r2SCAN predicts that the Σ19 (331)[1-10] symmetric tilt grain boundary in fcc Rh has a minimum Rh-Rh internuclear distance of 2.48 Å.